NiN$_{4}$H$_{6}$O$_{4}$ [C2/m] was studied in revPBE0, where its photon energy at which the absorption coefficient reaches 10 μm⁻¹ equals 5.611 eV, its R(589 nm) equals 6.897 %, its real part of the complex refractive index at 589 nm equals 1.712, its extinction coefficient at 589 nm equals 0.000, its real part of the complex refractive index at 193 nm equals 2.341 and its extinction coefficient at 193 nm equals 0.877.
Within PET-OMat-S (machine-learned potential), NbW6Al [R-3m] is found to have a bulk modulus of 252 GPa.
HfPt$_{2}$Se$_{3}$Te$_{3}$ [P3m1] was studied in HSE06+D3(BJ), where its density of states within about 0.2 eV of the Fermi energy equals 0.144 states/eV per atom.
Within PBEsol, PuAs [Fm-3m] is found to have a density of states within about 0.2 eV of the Fermi energy of 3.602 states/eV per atom, a mean carrier speed at the Fermi energy of 0.743 10⁵ m/s, a spin polarization P close to the Fermi level of 97.07 %, a G$_{H}$ of 50.16 GPa, an E$_{VRH}$ of 125.9 GPa and a C$_{11}$ of 236.6 GPa.
Within r2SCAN, post-aragonite CaCO3 [Pmmn] is found to have a computed band gap E$_{g}$ of 4.96 eV.
Within r2SCAN, VW4Ge3 [I4/mcm] (+0.75% biaxial strain in the (001) plane) is found to have an a-axis lattice constant of 9.899 Å, a c-axis length of 4.862 Å, a density of 14.00 g/cc, a mean nearest-neighbour distance of 2.559 Å, a shortest V–X distance (X in the first shell) of 2.431 Å and a maximum distance from V to its first-shell neighbors of 2.582 Å.
LiAgCrO$_{4}$ [I$\bar{4}$] was studied in PBEsol, where its median photon energy hν for optical transitions equals 4.159 eV.
GaAl$_{2}$B$_{2}$As$_{5}$ [R3m] was studied in SCAN (remark: doubtful: it includes the strain energy of another functional's geometry), where its formation energy per atom equals -0.13 eV/atom.
Within HSE06, Ga$_{2}$B$_{4}$As$_{3}$Sb$_{3}$ [P3m1] is found to have a computed direct band gap of 0.931 eV and a harmonic mean of the directional hole effective masses of 0.218 m0.
Sn$_{2}$Ge$_{3}$Se$_{2}$Te$_{3}$ [R$\bar{3}$m] was studied in PET-OMat-S (machine-learned potential), where its lowest zone-center optical phonon frequency (negative if imaginary) equals -96.18 1/cm.
Co$_{2}$PtNi$_{3}$ [R$\bar{3}$m] was studied in MACE-MPA-0 (machine-learned potential), where its G$_{H}$ equals 93.19 GPa, its E$_{VRH}$ equals 244.0 GPa, its C$_{11}$ equals 359.2 GPa, its C$_{12}$ equals 162.4 GPa, its C$_{13}$ equals 124.0 GPa and its C$_{33}$ equals 378.3 GPa.
Au$_{3}$Ni$_{5}$ [I$\bar{4}$m2] was studied in PBEsol, where its formation energy per atom equals 0.10 eV/atom.
body-centered cubic platinum was studied in PBEsol, where its density of states within about 0.2 eV of the Fermi energy equals 0.960 states/eV per atom and its mean carrier speed at the Fermi energy equals 6.842 10⁵ m/s.
Ba$_{2}$MnSe$_{4}$ [Fmmm] ([100] axis strained uniaxially by -1%) was studied in r2SCAN (remark: not the ground state), where its a-axis lattice constant equals 6.986 Å, its cell parameter along the b axis equals 6.990 Å, its c-axis length equals 16.27 Å, its density equals 5.399 g/cc, its mean nearest-neighbour distance equals 2.723 Å and its shortest Mn–X distance (X in the first shell) equals 2.456 Å.
C$_{6}$H$_{5}$BrN$_{2}$ [P$\bar{1}$] was studied in HSE06+D3(BJ) (remark: doubtful: the cell isn't fully relaxed), where its electron effective mass equals 8.10 m0.
Within r2SCAN, trititanium aluminide [P6$_{3}$/mmc] (shear strain of +5.4% between the [1$\bar{1}$00] and [0001] directions) is found to have a mean nearest-neighbour distance of 2.779 Å, a shortest Ti–X distance (X in the first shell) of 2.767 Å and a maximum distance from Ti to its first-shell neighbors of 2.987 Å.
Within GFN1-xTB (tight binding), GaAl$_{2}$As$_{3}$ [P3m1] (+3.6% isotropic strain within the (0001) plane) is found to have an E(ε) − E(0) of 20.75 meV/atom and an average in-plane stress (σ$_{xx}$ + σ$_{yy}$)/2 (tensile > 0) of 3.890 GPa.
Within r2SCAN, Ta$_{3}$NbFe$_{4}$Co$_{4}$Ga$_{4}$ [P$\bar{4}$3m] (under biaxial strain of +3% in the (111) plane, other dimensions fixed) is found to have a density of states within about 0.4 eV of the Fermi energy of 0.644 states/eV per atom, a spin polarization P close to the Fermi level of 29.52 % and a largest local magnetic moment (spin contribution) of 0.888 Bohr magnetons.
CoNi$_{3}$ [P$\bar{6}$m2] was studied in HSE06, where its computed band gap E$_{g}$ equals 0.00 eV.
Within PET-MAD-S 1.6 (machine-learned potential), NaSrLaBr$_{6}$ [P3] is found to have a C$_{44}$ of 21.69 GPa, an isotropic Poisson ratio (VRH) of 0.297, a v$_{L}$ (polycrystal) of 3.488 km s⁻¹, a transverse elastic wave velocity in the polycrystal of 1.876 km s⁻¹ and a θ$_{D}$ from the mean sound velocity of 202.3 K.
W$_{4}$MoGe$_{3}$ [I4/mcm] was studied in LDA, where its density of states within about 0.4 eV of the Fermi energy equals 0.612 states/eV per atom.
TiCoSi [Pnma] (-0.8% biaxial strain in the (001) plane) was studied in SevenNet-l3i5 (machine-learned potential), where its E(ε) − E(0) equals 1.208 meV/atom and its average in-plane stress (σ$_{xx}$ + σ$_{yy}$)/2 (tensile > 0) equals -1.873 GPa.
Zn$_{4}$S$_{2}$SeTe [P3m1] ([0001] axis strained uniaxially by +2%) was studied in HSE06@PBE, where its computed direct band gap equals 0.945 eV.
Hf$_{2}$SiNi$_{4}$Ge$_{4}$ [Immm] was studied in PBEsol, where its θ$_{D}$ from the mean sound velocity equals 365.4 K.